DFT-r2SCAN run on Pt2IrMg (Cmmm) finished: imaginary dielectric function ε_2 (interband only) at 3 eV = 9.4, imaginary dielectric function ε_2 (interband only) at 5 eV = 6.1
DFT-r2SCAN run on ScSn (Cmcm) finished: atomic volume = 23.7 Å³ per atom